Crystal & Space group & Case & Functional & Remark & Result \\
\hline
gaseous GeOCl & - & name: chlorooxogermanium & binary-encounter-Bethe (BEB) theory on G0W0 levels//ωB97X-D3(BJ) & not checked against measurements & total electron-impact ionization cross section at 100 eV 7.91 Å²; total electron-impact ionization cross section at 200 eV 6.23 Å²; total electron-impact ionization cross section at 500 eV 3.63 Å²; total electron-impact ionization cross section at 1000 eV 2.19 Å² \\
near-interface O vacancy with added NH, for a-SiO$_{2}$ on a-InGaZnO$_{4}$ & - & 6.4 Å from interface 1 on the amorphous InGaZnO$_{4}$ side & HSE & one site in one model; a metastable level; the glass itself may hold the carrier; the passivant doesn't stay bonded at the defect; includes a wider rearrangement of the stack; an unsure charge correction; this method missed its lab check & transition level above valence band of amorphous InGaZnO4 (+5/+4) 1.75 eV \\
a C vacancy near the interface of SiO2 on 4H-SiC(1-100) & - & 1.2 Å into the 4H-SiC from interface 2, at a site bonded to 4 Si, Fermi level at the VBM of 4H-SiC, against graphite & HISS & one site in one model; the carrier is trapped on other atoms nearby; involves a charge that breaks a bond of the interface's own; not checked against measurements & formation energy (charge -2) 11.24 eV \\
rock-salt PbSe & Fm-3m & interstitial Ta & r2SCAN+rVV10 & the spin is unsure; a lower state may be missing & unpaired electrons (charge +5) 0.0; unpaired electrons (charge +4) 1; local moment on the Ta atom (charge +4, in its PAW sphere) 0.30 μB \\
amorphous indium zinc oxide with an atomic In:Zn ratio of 5:1 & - & In atom (bonded to 6 O; 3.70 Å from the defect) at interstitial H (charge -1; as H on metal; nearest metals In at 1.8 Å, In at 2.1 Å, In at 2.8 Å, In at 3.1 Å and In at 3.2 Å) & r²SCAN & such values missed their lab check, which had only other elements; a learned potential made the glass; usually not the lowest form at this charge; the sign means little, as η is near 1 & quadrupole coupling C_Q of ¹¹⁵In -200 MHz; field-gradient asymmetry η 0.99 \\
(0001)-oriented wurtzite Al$_{0.67}$Sc$_{0.33}$N sandwiched between bottom Pt(111) and top Pd(111) in short circuit & - & 8 cation planes thick, ordered alloy with zigzag chains of the rarer cation, fcc Pt and fcc Pd strained to fit the film, abrupt single-domain model, at the bottom electrode & r2SCAN+rVV10 & this method missed its lab check; includes any change in the interface's bonding & change in the electron barrier on polarization switching (pointing away from the electrode minus toward it) -0.34 eV; effective screening length -0.014 Å \\
reaction Mo((CH3)3CN)2(N(CH3)2)2* → Mo((CH3)3CN)2(CH3NCH2)(N(CH3)2)* + H* on Mo/Si-terminated tetragonal MoSi2(110) & - & - & harmonic transition-state theory on RPBE//rev-vdW-DF2 & - & log10 of the backward rate constant in s⁻¹ (300 °C, per site at unit coverages) 9.9; log10 of the reaction probability per collision from the gas (300 °C) -19.2 \\
In-Ga-Zn oxide (amorphous, 1:1:2 metal atomic ratio) & - & Zn atom (bonded to 4 O; 3.46 Å from the defect) at an O vacancy holding one H (charge +1; as H on metal; the missing O was bonded to 1 In, 1 Ga and 2 Zn; nearest metals Ga at 1.8 Å, Zn at 2.2 Å, In at 2.5 Å, Zn at 2.9 Å and Ga at 3.2 Å) & HSE06 on r2SCAN geometries & such values missed their lab check; a learned potential made the glass; the sign means little, as η is near 1 & quadrupole coupling C_Q of ⁶⁷Zn 17.5 MHz \\
MoS$_{2}$ monolayer with 8.6 added H atoms/nm² & - & recoil ejection of H2S from the surface, H$_{2}$S launched as a whole with 0.1942 eV along the outward normal, its S having 1 bond to surface Mo and lying 0.66 Å below the outermost atom, 1.40 nm² surface cell, T = 0 K, single trajectory & r2SCAN molecular dynamics & - & gain in potential energy (at 57.99 fs) 0.08 eV; gain in potential energy (at 130.59 fs) -0.09 eV; gain in potential energy (at 185.59 fs) -0.26 eV; gain in potential energy (at 225.19 fs) -0.39 eV; gain in potential energy (at 260.39 fs) -0.40 eV; gain in potential energy (at 297.79 fs) -0.37 eV \\
aqueous conversion of [WO(C2H4NO2)(OH)2(H2O)] (distorted octahedral, doublet, ligand bound by 1 amine N and 1 carboxyl O) to [WO(C2H5NO2)(OH)3] (trigonal bipyramidal, doublet, ligand bound by 1 carboxyl O, protonated at amine N) & - & balanced by liquid water; ligand, in any protonation state: glycinate & PBE0-D3(BJ)/SMD//B3LYP-D4 with no outer waters & not checked against measurements & standard Gibbs energy change at 25 °C 0.0 kJ/mol \\
bixbyite diindium trioxide & Ia$\bar{3}$, no. 206 & Ge–N defect pair (Ge$_{\mathrm{In}}$–N$_{\mathrm{O}}$), C1-symmetric defect with net charge +3 & r²SCAN & - & bond length N-O (at the defect) 1.358 Å; net spin moment 1 μB \\
the reaction Ir(hfac)(CO)2* + O* → Ir(CF3C(O)CC(CF3)O)(CO)2* + OH* on Ir(211) precovered with 5.5 O per nm² & - & 1.82 nm² cell, hfac: hexafluoroacetylacetonate & r2SCAN+rVV10//rev-vdW-DF2 & the same calculation in rev-vdW-DF2 missed its lab check on clean surfaces' barriers; the layer rearranges into a higher form than its reference, and a lower one may exist; the search may have missed a lower arrangement of the layer; the clean surface's cell may differ in width & energy of the transition state less that on the clean surface, both relative to the gas 2.36 eV \\
reaction of Hf(CH$_{3}$O)$_{3}$(NH$_{2}$) with NH$_{3}$ to form Hf(CH$_{3}$O)$_{2}$(NH$_{2}$)$_{2}$ and CH$_{3}$OH in the gas phase & - & - & ωB97M-V//ωB97X-D3(BJ) & - & Eckart tunneling factor at the highest transition state (100 °C) 1; Eckart tunneling factor at the highest transition state (200 °C) 1; Eckart tunneling factor at the highest transition state (300 °C) 1; Eckart tunneling factor at the highest transition state (400 °C) 1 \\
a single Zn adatom at an A step (with a square microfacet) of Ni(111) & - & - & transition-state theory on RPBE & the same calculation in r2SCAN+rVV10 missed its lab check on barriers & rate per path of descending the step by a hop (25 °C) 4.4e+08 s⁻¹; rate per path of descending the step by a hop (100 °C) 2.3e+09 s⁻¹; rate per path of descending the step by a hop (250 °C) 1.6e+10 s⁻¹; rate per path of descending the step by a hop (400 °C) 4.5e+10 s⁻¹ \\
reaction Ni(CH2CHCH2)(Cp)* → Ni(CH2CHCH2)* + (Cp)* on Ni-terminated δ-Ni2Si(100) (axes b < a < c) precovered with 3.8 Cl per nm² & - & supercell area of 1.05 nm² & harmonic transition-state theory on RPBE//rev-vdW-DF2 & the layer rearranges into a higher form than its reference, and a lower one may exist; close to its periodic image, so may depend on the cell's size; DFT didn't follow the whole path; may be too fast, as any rise to the separated fragments isn't counted; the reactant is unbound in this method, so this means little & log10 of the forward rate constant in s⁻¹ (200 °C) 9.8; log10 of the forward rate constant in s⁻¹ (300 °C) 10.5; log10 of the forward rate constant in s⁻¹ (400 °C) 10.9 \\
the second transition state in the aqueous cleavage of the Al-O bond of AlF2(H2O)-OAl(OH)2(H2O) (a cluster model of Al2O3) by HF with H3O⁺ & - & 3 further explicit waters, etchant at 1 mol/L, its parts already together, a path on which the metal first binds the new group; at this point: Al-O breaks & ωB97M-V/SMD//B3LYP-D4 & - & Al-O Wiberg bond order (bond to the leaving group) 0.08 \\
hydroxylated monoclinic ZrO2(-111), with 4.5 bridging OH per nm² & - & C atom (bonded to 3 H and N; C-N 1.47 Å; one of 3 alike) of intact adsorbed Zr(NEtMe)4, coverage 0.75 per nm² & HSE06 ΔSCF on r2SCAN+rVV10 geometries & not checked against measurements; a bond of the surface opens & core-level C 1s binding-energy shift (relative to C bonded to 3 H and N in gaseous Zr(NEtMe)4, a mean over 4 such atoms) -1.14 eV \\
layered hexagonal (held flat) ZnO with Be on 8.33% of the cation sites & - & clamped to the wurtzite phase's (0001) plane at +2% biaxial strain, one quasi-random Zn44Be4O48 cell & r²SCAN & not checked against measurements & energy relative to the wurtzite film 162.8 meV per formula unit \\
the aqueous cleavage of the Hf-O bond of Hf(OH)3-OY(OH)2(H2O) (a cluster model of doped or mixed HfO2) by HF & - & 3 further explicit waters, etchant at 1 mol/L, a path on which the metal first binds the new group & ωB97M-V/SMD//B3LYP-D4 & this method missed its lab check; a structure keeps a stray imaginary mode; the metal has fewer neighbors than in many solids, so may react far more easily than its film; the metal may hold too few waters; ωB97M-V's barriers on metals are below measured ones; forms with a further bridge, which can be much lower, were left out & log10 of the Eyring rate per bond in s⁻¹ (25 °C, 1 mol/L of etchant) 2.8 \\
reaction cyclo[C(CHC)CCHCHCH]* → cyclo[C(CH)CCHCHCH]* + C* on Al-terminated Ni2Al3(10-11) & - & - & rev-vdW-DF2 & not checked against measurements & reaction energy (each species adsorbed separately) -0.11 eV \\
amorphous Al$_{2}$O$_{3}$ surface at a coverage of 7.2 F atoms per nm² & - & O atom (bonded to Ru, and to Al of the surface) of intact adsorbed RuO4, at a coverage of 0.90/nm² & HSE06 ΔSCF on r2SCAN+rVV10 geometries & its lab check passed, but had no case like this; one small patch, and a learned potential made the glass; the surface is metastable, as it has a lower form; less sure, as electrons probably drifted into a level that the hole pulls down & core-level O 1s binding energy (from the vacuum level of the adsorbate-free surface, calibrated to one measured line) 539.09 eV; core-level O 1s binding-energy shift (relative to the substrate's own line) 1.37 eV \\
Pt2Si & I4/mmm & in tension along [100], other stresses relaxed & GGA-PBEsol & - & true tensile stress (at 1% tensile strain) 1.58 GPa; true tensile stress (at 2.5% tensile strain) 3.97 GPa; true tensile stress (at 5% tensile strain) 7.71 GPa; true tensile stress (at 7.5% tensile strain) 11.6 GPa; true tensile stress (at 8.8% tensile strain) 13.4 GPa \\
hydroxylated α-cristobalite SiO$_{2}$(101) (single silanols, 4.9 OH/nm²) & - & band of the bend of OH bonded to Si (mixed with the symmetric Si-O stretch of OH bonded to Si; the 6th highest in wavenumber of 6 such; one mode per cell) at the reacting site before the step Si-O-H* + HfCl4 → Si-O-HfCl3* + HCl (earlier: SiCl4 binds at O-H and loses Cl as HCl, then H2O replaces the grafted group's Cl with OH, releasing HCl (three times)), 1.6 nm² surface cell & GGA-PBEsol & such values missed their lab check in r2SCAN+rVV10 & harmonic wavenumber 776 cm-1 \\
the reaction Pt(C2H5)F5* + H* → PtF5* + C2H6* on Pt(111) & - & - & RPBE//rev-vdW-DF2 & this method puts whole depositions too far uphill & reaction energy (each species adsorbed separately) 0.33 eV \\